Simulation summary

ZnMg4Se5 [R3m] by r2SCAN+rVV10 => ρ_calc 3.66 g/cm3, formation energy with respect to competing phases 30 meV atom⁻¹, crystal binding energy relative to isolated atoms 3.56 eV per atom
TaNaCs2Te4 [C2/c] by r2SCAN+rVV10 => ρ_calc 4.66 g/cm3, formation energy with respect to competing phases 26 meV atom⁻¹, crystal binding energy relative to isolated atoms 3.57 eV per atom
Ti3HfMg4N8 [R-3m] by r2SCAN+rVV10 => ρ_calc 5.47 g/cm3, formation energy with respect to competing phases 22 meV atom⁻¹, crystal binding energy relative to isolated atoms 5.83 eV per atom
Pd9TaTi6 [P4mm] by r2SCAN => ρ_calc 9.48 g/cm3, formation energy with respect to competing phases 18 meV atom⁻¹, crystal binding energy relative to isolated atoms 5.12 eV per atom, DOS at the Fermi level 0.74 per eV per atom
Re2Mo3Ba3Rb2O20 [I4_1/a] by r2SCAN => ρ_calc 4.99 g/cm3, formation energy with respect to competing phases 20 meV atom⁻¹, crystal binding energy relative to isolated atoms 5.67 eV per atom
K4Ba10CuNb15O50 [P2/m] by r2SCAN => ρ_calc 5.26 g/cm3, formation energy with respect to competing phases 27 meV atom⁻¹, crystal binding energy relative to isolated atoms 6.33 eV per atom
Bi2ZnF12 [R-3] by r2SCAN+rVV10 => ρ_calc 5.91 g/cm3, crystal binding energy relative to isolated atoms 3.30 eV per atom
FeMn2KO6 [C2/m] by r2SCAN+U => ρ_calc 3.56 g/cm3, formation energy with respect to competing phases 2 meV atom⁻¹
TiScN2 [P4/mmm] by r2SCAN => ρ_calc 4.85 g/cm3, crystal binding energy relative to isolated atoms 6.60 eV per atom, DOS at the Fermi level 0.28 per eV per atom
SiB6CP6 [R3m] by r2SCAN+rVV10 => ρ_calc 3.01 g/cm3, formation energy with respect to competing phases 28 meV atom⁻¹, crystal binding energy relative to isolated atoms 5.56 eV per atom, DOS at the Fermi level 0.02 per eV per atom
AcKS2 [R-3m] by r2SCAN => ρ_calc 4.39 g/cm3, formation energy with respect to competing phases -98 meV atom⁻¹, crystal binding energy relative to isolated atoms 4.76 eV per atom
PdCo3Fe6 [P4/mmm] by r2SCAN => ρ_calc 8.54 g/cm3, formation energy with respect to competing phases 29 meV atom⁻¹, crystal binding energy relative to isolated atoms 4.77 eV per atom, DOS at the Fermi level 0.60 per eV per atom
WTiC2 [P6_3/mmc] by r2SCAN => ρ_calc 10.50 g/cm3, formation energy with respect to competing phases 9 meV atom⁻¹, crystal binding energy relative to isolated atoms 7.57 eV per atom, DOS at the Fermi level 0.09 per eV per atom
Ir4Mg2Ba3 [Amm2] by PBEsol => ρ_calc 9.15 g/cm3, formation energy with respect to competing phases 128 meV atom⁻¹, DOS at the Fermi level 0.61 per eV per atom
Ga2In3As5 [R3m] by r2SCAN+rVV10 => ρ_calc 5.50 g/cm3, formation energy with respect to competing phases 30 meV atom⁻¹, crystal binding energy relative to isolated atoms 3.28 eV per atom
Ge2Se3S [I2_12_12_1] by r2SCAN+rVV10 => ρ_calc 4.52 g/cm3, formation energy with respect to competing phases 20 meV atom⁻¹, crystal binding energy relative to isolated atoms 3.51 eV per atom
titanium dioxide (TiO2) [Pbca] by r2SCAN => ρ_calc 4.60 g/cm3, crystal binding energy relative to isolated atoms 6.73 eV per atom [expt.: TiO2 (phase not stated): cohesive energy 1916 kJ/mol (atomization enthalpy from thermochemical formation enthalpies); TiO2 (rutile, P42/mnm): density 4.17 g/cm³ (given as specific gravity)]
Hg2BaF6 [I4/mmm] by r2SCAN+U => ρ_calc 7.57 g/cm3, formation energy with respect to competing phases 45 meV atom⁻¹
Mo2TiP [I-42m] by r2SCAN => ρ_calc 7.65 g/cm3, formation energy with respect to competing phases 156 meV atom⁻¹, crystal binding energy relative to isolated atoms 5.42 eV per atom, DOS at the Fermi level 0.77 per eV per atom
ScSiS3 [C2/m] by r2SCAN => ρ_calc 2.52 g/cm3, formation energy with respect to competing phases 46 meV atom⁻¹, crystal binding energy relative to isolated atoms 4.91 eV per atom
In2CuKS4 [R3m] by r2SCAN+rVV10 => ρ_calc 4.48 g/cm3, formation energy with respect to competing phases 59 meV atom⁻¹, crystal binding energy relative to isolated atoms 3.67 eV per atom
C15 Fe2Ti by r2SCAN => ρ_calc 6.67 g/cm3, formation energy with respect to competing phases -70 meV atom⁻¹, crystal binding energy relative to isolated atoms 4.89 eV per atom, DOS at the Fermi level 0.70 per eV per atom
titanium digermanide (TiGe2) [Cmcm] by PBEsol => ρ_calc 6.81 g/cm3, formation energy with respect to competing phases 15 meV atom⁻¹, DOS at the Fermi level 0.29 per eV per atom [expt.: TiGe2 (TiSi2 type, Fddd): density 6.69 g/cm³ (X-ray)]
LuFe2P2 [I4/mmm] by r2SCAN => ρ_calc 8.81 g/cm3, formation energy with respect to competing phases 49 meV atom⁻¹, crystal binding energy relative to isolated atoms 4.95 eV per atom, DOS at the Fermi level 0.38 per eV per atom
Pd20In4B3 [P-3m1] by r2SCAN => ρ_calc 10.85 g/cm3, formation energy with respect to competing phases 6 meV atom⁻¹, crystal binding energy relative to isolated atoms 4.49 eV per atom, DOS at the Fermi level 0.35 per eV per atom
SnNi6W [Pmmn] by r2SCAN => ρ_calc 11.27 g/cm3, formation energy with respect to competing phases 24 meV atom⁻¹, crystal binding energy relative to isolated atoms 4.97 eV per atom, DOS at the Fermi level 0.58 per eV per atom
IrYO5 [C2/c] by r2SCAN => ρ_calc 6.18 g/cm3, formation energy with respect to competing phases 135 meV atom⁻¹, crystal binding energy relative to isolated atoms 5.32 eV per atom, DOS at the Fermi level 0.43 per eV per atom
In4Tl3KTe8 [P422] by r2SCAN+rVV10 => ρ_calc 6.71 g/cm3, formation energy with respect to competing phases -2 meV atom⁻¹, crystal binding energy relative to isolated atoms 2.99 eV per atom
Rh4CuZn5 [P4/m] by r2SCAN => ρ_calc 10.12 g/cm3, formation energy with respect to competing phases 4 meV atom⁻¹, crystal binding energy relative to isolated atoms 3.72 eV per atom, DOS at the Fermi level 0.37 per eV per atom
Al2Hf2O7 [Fd-3m] by PBEsol => ρ_calc 7.97 g/cm3, formation energy with respect to competing phases 180 meV atom⁻¹
HfY8N11 [Cmm2] by r2SCAN => ρ_calc 5.99 g/cm3, crystal binding energy relative to isolated atoms 6.29 eV per atom, DOS at the Fermi level 0.095 per eV per atom
Ru2LaSi [I4_1/amd] by r2SCAN+rVV10 => ρ_calc 8.14 g/cm3, formation energy with respect to competing phases 26 meV atom⁻¹, crystal binding energy relative to isolated atoms 6.21 eV per atom, DOS at the Fermi level 0.53 per eV per atom